* rhombohedral yttrium oxyfluoride, selenium-on-oxygen substitution: HSE06 hybrid DFT distance from the Se atom to its nearest neighbour, Y (charge -3) 2.60 Å, displacement of the Se atom from the lattice site (charge -3) 0.51 Å, distance from the Se atom to its nearest neighbour, Y (charge -4) 2.61 Å, displacement of the Se atom from the lattice site (charge -4) 0.49 Å